Computed values

Task: estimate the DFT (r2SCAN) result for Fe2As (R-3m).
Answer: magnetic moment 0.0 μB/atom

Q: What does hybrid DFT (HSE06) give for zircon-type ScVO4 (I41/amd)?
A: The magnetic moment is 0.0 μB/atom.